Calculated properties

* La2Cu3Ge (space group Fmmm): DFT-r2SCAN optical dielectric constant (real part, 633 nm) -5.6, absorptive part ε2 of the complex permittivity for 633 nm light 16
* Ir3Co (space group I4/mmm): DFT-r2SCAN saturation magnetization 0.57 T, DOS spin polarization at EF -22 %
* MnZrB2O6 (space group R-3): r²SCAN+U distance between the nearest boron and oxygen atoms 1.38 Å, distance between the nearest zirconium and oxygen atoms 2.11 Å, distance between the nearest manganese and oxygen atoms 2.22 Å
* ZnSnS2O8 (space group R-3): DFT-r2SCAN EFG Vzz (Zn) -1.00 ×10²¹ V/m², EFG asymmetry (Zn) 0.00, absolute value of the nuclear quadrupole coupling constant of zinc 2.94 MHz, highest NQR transition frequency for Zn 0.883 MHz, EFG Vzz (Sn) 2.44 ×10²¹ V/m², EFG asymmetry (Sn) 0.00
* CaGeSe2 (space group Pmn2_1): r²SCAN+rVV10 shifted to the HSE06 gap calculated absorption onset energy minus bandgap 0.01 eV, E_onset (direct absorption, α = 10/μm) 1.78 eV, direct-transition absorption coefficient α(589 nm) 16 per μm, maximum theoretical PV efficiency for a 0.5-micrometer-thick absorber (direct absorption only) 33.1 %
* PbRbBr2Cl (space group I4/mcm): r²SCAN+rVV10 formation energy -1.52 eV/atom
* Sn2Lu2Ca2O (space group I4/mmm): DFT-r2SCAN interband imaginary permittivity ε″ at 0.5 eV 16, interband imaginary permittivity ε″ at 0.75 eV 12, interband imaginary permittivity ε″ at 1 eV 11, interband imaginary permittivity ε″ at 1.25 eV 11, interband imaginary permittivity ε″ at 1.5 eV 12, interband imaginary permittivity ε″ at 2 eV 10
* MnMgP (space group P4/nmm): DFT-r2SCAN distance between the nearest manganese and phosphorus atoms 2.46 Å, distance between the nearest magnesium and phosphorus atoms 2.60 Å
* Ga3CuIr4La2 (space group P-4m2): DFT-r2SCAN mean atomic volume 18.6 Å³/atom
* RhTl2Rb2O6 (space group C2/m): DFT-HSE06 max abs(m) in Rh atomic spheres 0.62 μB
* K2ZrAs2 (space group Ibam): r²SCAN+rVV10 formation energy relative to the convex hull 41 meV atom⁻¹, cohesive energy Ec 3.63 eV/atom, calculated density 3.15 g/cc
* matlockite-type BaIF (space group P4/nmm): r²SCAN+rVV10 effective mass of electrons 0.47 m_e
* SnAuCu4 (space group F-43m): DFT-r2SCAN mean atomic volume 14.2 Å³/atom
* C12I4F6 (space group P2_12_12): r²SCAN+rVV10 formation energy relative to the convex hull 333 meV atom⁻¹, cohesive energy Ec 5.07 eV/atom, calculated density 3.23 g/cc, heat of formation with spin-orbit effects included -0.359 eV/atom
* Li2FeS2O8 (space group P2_1/c): r²SCAN+U modulus of rigidity 28.4 GPa, modulus of elasticity 71.3 GPa, negative ratio of transverse to axial strain 0.26, calculated density 2.83 g/cc, hydrostatic bulk modulus 48.0 GPa, elastic anisotropy index Aᵁ 0.35
* Pt2ZrGa (space group Fm-3m): DFT-r2SCAN interband imaginary permittivity ε″ at 3 eV 8.4, interband imaginary permittivity ε″ at 5 eV 15
* Sn3CaTe4 (space group I4/mmm): r²SCAN+rVV10 calculated VBM–CBM gap 0.26 eV
* Ru12Zr2P7 (space group P-6): DFT-r2SCAN mean atoms-in-molecules (AIM) basin volume for Zr 13.6 Å3, mean atoms-in-molecules (AIM) basin volume for Ru 14.5 Å3, mean atoms-in-molecules (AIM) basin volume for P 12.7 Å3
* UAsS (space group P4/nmm): DFT-r2SCAN D(EF) 0.53 per eV per atom
* CeTeO5 (space group C2/c): DFT-HSE06 calculated VBM–CBM gap 2.99 eV
* CaYGa (space group Pnma): DFT-r2SCAN mean atoms-in-molecules (AIM) basin volume for Ca 16.1 Å3, mean atoms-in-molecules (AIM) basin volume for Y 20.6 Å3, mean atoms-in-molecules (AIM) basin volume for Ga 44.3 Å3
* RuAuAl2 (space group P4/mmm), 99Ru Mössbauer spectrum: DFT-r2SCAN Ru Mössbauer isomer shift with respect to ruthenium metal -0.50 mm/s, ruthenium nuclear quadrupole coupling e²Qq 0.18 mm/s, EFG Vzz (Ru) 2.38 ×10²¹ V/m², EFG asymmetry (Ru) 0.00
* Ga3ZnMg4 (space group P4/mmm): DFT-r2SCAN interband imaginary permittivity ε″ at 0.5 eV 157, interband imaginary permittivity ε″ at 0.75 eV 114, interband imaginary permittivity ε″ at 1 eV 36, interband imaginary permittivity ε″ at 1.25 eV 16, interband imaginary permittivity ε″ at 1.5 eV 8.4, interband imaginary permittivity ε″ at 2 eV 3.4
* NaAg2AsCl6 (space group R3): r²SCAN+rVV10 chlorine 3p band centre (filled states only, valence band top at zero) -2.66 eV
* ordered Mg0.5Zn0.5Te (space group Cm): r²SCAN+rVV10 formation energy relative to the convex hull 23 meV atom⁻¹, cohesive energy Ec 2.89 eV/atom, calculated density 4.66 g/cc, heat of formation with spin-orbit effects included -0.749 eV/atom
* InZn3Zr2 (space group Fmmm): DFT-r2SCAN C44 76.9 GPa, C55 81.4 GPa, C66 77.3 GPa
* V4Cr3Co (space group Pmmm): DFT-r2SCAN mean Bader effective charge QB of V 0.58 e, mean Bader effective charge QB of Cr -0.40 e, mean Bader effective charge QB of Co -1.15 e
* CrInF6 (space group C2/m): r²SCAN+U+rVV10 bulk elastic modulus 58 GPa
* Mg8RuAg2 (space group Immm): DFT-r2SCAN mean Bader effective charge QB of Mg 1.41 e, mean Bader effective charge QB of Ru -5.29 e, mean Bader effective charge QB of Ag -3.01 e
* C8H16MnN8O6 (space group P2_1/c): r²SCAN+rVV10 distance between the nearest oxygen and hydrogen atoms 0.97 Å, distance between the nearest carbon and hydrogen atoms 1.08 Å, smallest nitrogen–nitrogen separation d_min 1.31 Å, distance between the nearest carbon and nitrogen atoms 1.34 Å, smallest carbon–carbon separation d_min 1.38 Å, distance between the nearest manganese and oxygen atoms 2.13 Å
* NiRh2B (space group Pnma): DFT-r2SCAN local magnetic moment on Ni 0.90 μB, local magnetic moment on Rh 0.48 μB, local magnetic moment on B -0.04 μB
* Sn5Cu2Ca5 (space group Immm): DFT-r2SCAN Ca 3d PDOS at EF (states/eV/Ca atom) 0.30, Cu 3d PDOS at EF (states/eV/Cu atom) 0.13, Sn 5s PDOS at EF (states/eV/Sn atom) 0.036, Sn 5p PDOS at EF (states/eV/Sn atom) 0.53